Simulation summary

Within PBEsol, rhombohedral Sc<sub>4</sub>Rh<sub>2</sub>CuZn (10-10) (No. 166) (6.6 Å slab) is found to have a surface energy γ of 1.7 J m-2. Within LDA, Rb4KNaAs2 (P-6m2) (remark: doubtful: it includes the strain energy of another functional's geometry) is found to have an E<sub>form</sub> of -0.4 eV atom⁻¹. The point defect Sc<sub>Hf</sub> (14-fold site) in trigonal Hf<sub>2</sub>NiCu<sub>3</sub>Al<sub>2</sub> (No. 156) (1/8 substitution) was studied in PBEsol, where its substitutional energy equals -0.1 eV. triclinic Co<sub>4</sub>Cu<sub>3</sub>Ag<sub>3</sub>Al<sub>4</sub> (No. 2) was studied in MACE-MPA-0 (machine-learned potential), where its Hill shear modulus equals 46.90 GPa, its modulus of elasticity (Hill average) equals 124.6 GPa, its maximum zone-centre phonon frequency ω<sub>max</sub> of the modelled cell equals 352.1 1/cm, its Hill-averaged Poisson ratio equals 0.329, its polycrystalline longitudinal sound velocity equals 4.918 km/s and its speed of sound (shear waves, polycrystal) equals 2.484 km/s. rhombohedral MgSnSi<sub>2</sub>O<sub>6</sub> (No. 146) was studied in HSEsol, where its calculated band-gap energy equals 4.0 eV. Within PBEsol, the neutral point defect V<sub>Al</sub> in orthorhombic ordered In<sub>0.5</sub>Ga<sub>0.25</sub>Al<sub>0.25</sub>N (No. 38) (calculated in a cell of 32 atoms) (remark: doubtful: the cell, or its vacuum, may be too small for this result) is found to have a total spin magnetic moment of the cell of 0.996 μ_B and a maximum atom-resolved spin moment of 0.225 μ_B. Within r²SCAN+rVV10, the point defect Au<sub>Pd</sub> (site 1 of 4) in trigonal Pd<sub>13</sub>Al<sub>9</sub> (No. 164) (1/26 substitution) is found to have a substitutional energy of 0.4 eV. Within r2SCAN, the (11-20) surface of SrMgZn2Ge2 (P-3m1) (10.7 Å film) is found to have an average nearest-neighbour interatomic distance of 2.672 Å, a height difference between the highest and lowest nuclei in the film of 8.913 Å and a shortest interatomic distance of 2.474 Å. Within HSE03, triclinic Se<sub>3</sub>S<sub>5</sub> (No. 1) (remark: doubtful) is found to have a harmonic average of the effective mass of holes over crystal directions of 0.872 m0. The (100) surface of Ti2PdNi2 (P4/mbm) (10.1 Å film) was studied in r2SCAN, where its WF equals 4.0 eV. rocksalt ThN (001) (10.2 Å slab) was studied in HISS, where its WF equals 2.7 eV. In experiments on ThN (Fm-3m), the work function is 3.1 eV. A neutral Zn vacancy (site 3 of 4) in Mg3ScZn8 (P3m1) (36-atom cell) was studied in r2SCAN, where its mean outward displacement of first-shell atoms from the defect site equals -0.060 Å and its displacement d<sub>max</sub> of the most displaced host atom equals 0.077 Å.